[DFT-r2SCAN] ScGeO2(BO3) [P21/c, no. 14]: calculated density = 4.47 g/cm3, energy above the convex hull of competing phases = 27 meV atom⁻¹, crystal binding energy relative to isolated atoms = 6.24 eV per atom
[DFT-r2SCAN] ScCo4Be8 [I4/mmm]: calculated density = 4.71 g/cm3, energy above the convex hull of competing phases = 19 meV atom⁻¹, crystal binding energy relative to isolated atoms = 4.32 eV per atom, electronic DOS g(E_F) = 0.38 per eV per atom
[r2SCAN+U] CuFeO2 [P3m1, no. 156]: stabilisation energy of the lowest-energy order found (collinear or non-collinear) with respect to the candidate's own magnetic order = 10.4 meV per magnetic atom, non-collinear energy gain ΔE at fixed cell and atomic positions = 12.4 meV per magnetic atom, angle between the nearest non-collinear spins = 120 °, noncollinear (NCL) energy gain ΔE vs. the lowest collinear (CL) state = 10.4 meV per magnetic atom, noncoplanar energy gain ΔE vs. the lowest collinear or coplanar spin arrangement = 0.0 meV per magnetic atom, energy of the FM state above the lowest magnetic order (collinear or noncollinear) = 126 meV per magnetic atom
[DFT-r2SCAN] Mn5NiSi6 [P21/m, no. 11]: calculated density = 5.43 g/cm3, energy above the convex hull of competing phases = 116 meV atom⁻¹, crystal binding energy relative to isolated atoms = 4.31 eV per atom, electronic DOS g(E_F) = 0.41 per eV per atom
[DFT-r2SCAN] Ba3H5 [P63/mcm, no. 193] (remark: the magnetic order is undecided): highest magnetic moment on any atom = 0.04 μB, μ_0M = 0.07 T, absolute value of the spin polarization at E_F = 5 %
[DFT-r2SCAN] CoAlSi [P21/m, no. 11]: calculated density = 4.71 g/cm3, energy above the convex hull of competing phases = 67 meV atom⁻¹, crystal binding energy relative to isolated atoms = 4.69 eV per atom, electronic DOS g(E_F) = 0.49 per eV per atom
[rev-vdW-DF2] Ga2V3S6 [R32, no. 155]: calculated density = 4.01 g/cm3, energy above the convex hull of competing phases = 82 meV atom⁻¹, electronic DOS g(E_F) = 0.36 per eV per atom
[DFT-r2SCAN] MgWAg2 [Pmma]: calculated density = 10.28 g/cm3, energy above the convex hull of competing phases = 75 meV atom⁻¹, crystal binding energy relative to isolated atoms = 3.90 eV per atom, electronic DOS g(E_F) = 0.32 per eV per atom
[r2SCAN+U] CaLaMnNbO6 [P21, no. 4]: formation energy per atom = -3.20 eV per atom
[r2SCAN+rVV10] SnSF2 [P-1, no. 2]: volume = 19.3 Å3/atom
[r2SCAN+rVV10] Sc5S6 [P-31c, no. 163]: calculated density = 3.24 g/cm3, crystal binding energy relative to isolated atoms = 5.78 eV per atom, electronic DOS g(E_F) = 0.333 per eV per atom
[r2SCAN+rVV10] RbCaSb [P4/nmm, no. 129]: calculated density = 3.40 g/cm3, energy above the convex hull of competing phases = -85 meV atom⁻¹, crystal binding energy relative to isolated atoms = 2.94 eV per atom
[DFT-HSE06] BiAtO2 [R-3m, no. 166]: calculated E_gap = 0.00 eV
[DFT-r2SCAN] La2Zn2BN3 [C2/m]: calculated density = 5.91 g/cm3, energy above the convex hull of competing phases = 70 meV atom⁻¹, crystal binding energy relative to isolated atoms = 5.05 eV per atom, electronic DOS g(E_F) = 0.07 per eV per atom
[r2SCAN+rVV10] Na3CaY3Te7 [R3m]: weight loss as tellurium in the first decomposition step = 15.1 %
[PBEsol+U+V] Cu2ZnMnIn2O6 [Pm], element: Mn: average linear-response Hubbard U = 6.71 eV, linear-response inter-site V averaged over the ligands = 1.06 eV, d-state share of the valence band edge calculated with PBEsol+U+V = 70 %
[DFT-r2SCAN] Sr3AuPO2 [P3m1] (remark: the magnetic order is undecided): highest magnetic moment on any atom = 0.08 μB, μ_0M = 0.01 T, absolute value of the spin polarization at E_F = 5 %
[DFT-r2SCAN] PdRu2O4 [Pm, no. 6]: highest magnetic moment on any atom = 0.79 μB, μ_0M = 0.04 T, absolute value of the spin polarization at E_F = 18 %
[r2SCAN+U] La7Ti4OsO21 [P-3c1, no. 165]: spin-spiral energy gain over the lowest collinear state = 2.9 meV per magnetic atom, spin-spiral wavelength λ = 8 angstrom, angular deviation δθ from collinearity for the nearest twisted spin pair in the magnetic spiral = 60 °, spin-spiral rotation angle per unit length = 430 ° per nm
[DFT-r2SCAN] Ge2ClF3 [P213, no. 198], (201) face (remark: perhaps lowered by a distortion): E_surf = 0.12 J/m²
[DFT-HSE06] PdTiO3 [Cmmm, no. 65]: formation energy per atom = -1.99 eV per atom
[DFT-r2SCAN] LaMnGa [P4/nmm, no. 129]: highest magnetic moment on any atom = 3.96 μB, μ_0M = 0.00 T, absolute value of the spin polarization at E_F = 0.00 %, E(lowest non-FM order) − E(FM) = -87 meV per magnetic atom
[DFT-r2SCAN] Mn3CrTe6 [P-31c, no. 163]: highest magnetic moment on any atom = 4.16 μB, μ_0M = 0.67 T, absolute value of the spin polarization at E_F = 94 %, E(lowest non-FM order) − E(FM) = 85 meV per magnetic atom
[r2SCAN+rVV10] SiB2CS2 [R3m, no. 160]: rigidity modulus = 58 GPa, elastic modulus = 137 GPa